Calculations on GaZn2CuTe4 [No. 121] with DD-r²SCANH with spin-orbit coupling yield a difference between the lowest direct and fundamental band gaps (E_dir − E_g) in DD-r2SCANH of 0.00 eV.
Calculations on Li5SbO5 [No. 12] with HSE06 yield a computed E_gap of 5.20 eV.
With r2SCAN, we obtain for AlNaH4 [No. 36] a formation energy from the elements of -0.19 eV/atom. When AlNaH4 (I41/a) is measured, the formation enthalpy is -115.5 kJ/mol (298 K).
With r2SCAN, we obtain for ferroelectric LiNbO3 [R3c] (temperature: 300, grain: 20) a four-phonon scattering fraction for heat-carrying modes at room temperature from the Boltzmann transport equation with r2SCAN of 7 % and a thermal-conductivity-weighted median phonon mean free path at room temperature from r2SCAN BTE calculations of 13.3 nm.
Calculations on BaRbP [No. 194] with r²SCAN+rVV10 yield a density of 4.38 g/cm³ and a crystal binding energy relative to isolated atoms of 3.09 eV/atom.
Calculations on SrGe2Se3 [No. 8] with r²SCAN+rVV10 yield a density of 5.05 g/cm³ and a crystal binding energy relative to isolated atoms of 3.86 eV/atom.
Calculations on PbPdTe [P213] with isotropic Eliashberg theory in PBEsol yield an isotropic Eliashberg T_c of 0.0 K.
With r2SCAN, we obtain for Os7Tc2C [No. 187] a formation energy from the elements of -0.02 eV/atom.
Calculations on GaSeI [No. 156] with r²SCAN+D4 yield a smallest energy separation to the next band among states near the valence band maximum of 0.00 eV, a m_h* along the lightest direction of 1.01 m_0, a hole effective mass in the heaviest direction of 15.36 m_0, an energy separation to the next band at the valence band maximum of 0.00 eV and an average in-plane m_e* of 0.15 m_0.
With r²SCAN+rVV10, we obtain for Tl2Te2Br [No. 38] a smallest principal plasma frequency ħω_p of 0.07 eV, an integrated solar absorptance A_sol of an optically flat surface of 43 %, a plasmonic FOM (−Re ε/Im ε) at 633 nm of 0.70, a R at 633 nm of 65 % and a polarization contrast in reflectance at 633 nm of 61 points.
Calculations on CuMg2I2Br3 [P21/m] with r²SCAN+rVV10 yield a formation energy from the elements of -1.22 eV/atom.
With r2SCAN, we obtain for HgBi2Se2Cl4 [No. 14] an electronic dielectric constant of 6.28, a lowest Γ-point optical vibrational wavenumber of 17 cm-1, a highest zone-centre vibrational frequency including the LO shift of 249 cm-1 and an average frequency of the IR-active modes of 19 cm-1.
Calculations on PdTeSe [P213] with PBEsol yield a logarithmic average phonon frequency ω_log of 11.6 meV, a λ_L (clean limit) of 94 nm, a coherence length ξ of the defect-free superconductor of 76 nm, a superconducting gap variation over the Fermi surface of 56 % and a λ⟨ω²⟩ of 129 meV².
Calculations on Tc2LaSi2B [No. 123] with PBEsol, quasi-harmonic to first order yield an average linear thermal expansion coefficient at room temperature (PBEsol) of 6.9 ppm/°C, an average linear thermal expansion coefficient from 300 to 1000 K calculated with PBEsol of 7.7 ppm/°C, a thermodynamic Gruneisen parameter γ_th from PBEsol at room temperature of 1.50 and a PBEsol thermal pressure coefficient at room temperature of 3.38 MPa/K.
Calculations on AlB2-type ZrB2 with PBEsol yield a mean linear thermal expansion coefficient at room temperature (full QHA, PBEsol) of 4.9 ppm/°C and a PBEsol percentage of the other modes' thermal expansion cancelled at room temperature by phonons that stiffen on expansion of 0.0 %. In experiments on it, the linear thermal expansion coefficient is 6.8 10⁻⁶/K (AlB2 type).
With HSE06, we obtain for AlTlF4 [No. 15] a computed E_gap of 5.60 eV.
With r²SCAN+rVV10, we obtain for AuPO3 [No. 20] a static dielectric constant κ of 4.7.
With HSE06, we obtain for ordered Rb0.5Na0.5BeBO3 [No. 164] an electronic dielectric constant of 2.36, a lowest Γ-point optical vibrational wavenumber of -212 cm-1 and a highest zone-centre vibrational frequency including the LO shift of 1499 cm-1.
Calculations on Li2AuI3 [P-42m] with r²SCAN+rVV10 yield an average volume per atom of 32.5 Å³ per atom.
With r2SCAN, we obtain for AlBe3Pd2Ru2 [No. 123] (remark: the magnetic order is undecided) a net spin moment of 0.00 μ_B/atom.
With r2SCAN, we obtain for chalcopyrite BeSiAs2 [No. 122] an average volume per atom of 18.9 Å³ per atom.
With optB86b-vdW, we obtain for NO2Cl [No. 63] an average volume per atom of 20.3 Å³ per atom.
Calculations on VGaO4 [No. 109] with r²SCAN, of the electrons alone yield an index of refraction of 2.810 and a refractive index anisotropy (Δn) of 0.002.
With PBEsol, we obtain for Mg30Ba5P7 [No. 123] a density of 2.70 g/cm³ and a N(E_F) of 0.32 per eV per atom.
Calculations on Re2TlLiO8 [No. 147] with r²SCAN, of the electrons alone, at long wavelengths yield a refractive index anisotropy (Δn) of 0.075 and an index of refraction of 1.764.
With a fit to the RPA's screening (on r²SCAN's bands), we obtain for AgLiI2 [No. 115] a reciprocal screening length of 1.15 Å⁻¹.
With r2SCAN, we obtain for Au4CaNa [No. 216] a density of 11.45 g/cm³, an E_hull (compound itself excluded from the hull) of 26 meV per atom, a crystal binding energy relative to isolated atoms of 3.36 eV/atom and a N(E_F) of 0.39 per eV per atom.
Calculations on La2NBr3 [C2/c] with r2SCAN yield a density of 5.30 g/cm³, an E_hull (compound itself excluded from the hull) of 21 meV per atom and a crystal binding energy relative to isolated atoms of 4.99 eV/atom.
With HSE06 with spin-orbit coupling, we obtain for SnAgTeI [No. 156] a fraction of the CBM spin texture along a single axis (HSE06) of 50 %, a CB-edge spin splitting Δ_c from HSE06 of 84 meV, an E_g (HSE06+SOC) of 1.12 eV, a HSE06 spin splitting at the valence band maximum of 196 meV, a Rashba parameter at the conduction band minimum (HSE06) of 1.30 eV Å and a HSE06 overall share of conduction-band-edge spins along a single axis of 50 %.
Calculations on Li2KPS4 [No. 121] with GW (G0W0@r²SCAN) yield a computed E_gap of 4.61 eV.
With r2SCAN, we obtain for Na3MoO3F3 [R3] a net spin moment of 0.00 μ_B/atom.
Calculations on Rb2FrGeF7 [No. 127] with r2SCAN yield an average volume per atom of 18.3 Å³ per atom.